DFT results

r²SCAN+rVV10 predicts that the band of the N-C stretch of CH2 bonded to C and N (mixed with the rock of CH3 bonded to C; the lower in wavenumber of 2 such; one mode per cell) at the reacting site after the step O-H* + Hf(NEtMe)4 → O-Hf(NEtMe)3* + HNEtMe on α-cristobalite SiO2(101) slab bearing 4.9 single silanols (≡Si-OH) per square nanometer of surface (1.6 nm² supercell) (remark: such values missed their lab check in r2SCAN+rVV10; the product may have lower forms) has a harmonic wavenumber of 866 cm-1.
r²SCAN+rVV10 gives the band of the wag of CH2 bonded to C and Si (mixed with the rock of CH3 bonded to C; one mode per cell) at the reacting site after the step Si-H* + Si(nPr)(OMe)3 → Si-Si(nPr)(OMe)2* + MeOH on Si(100)-(2×1):H with one H bonded to each Si of every dimer (1.2 nm² supercell) (remark: the product may have lower forms) a harmonic wavenumber of 1209 cm-1 and a harmonic wavenumber with D in place of H of 1008 cm-1.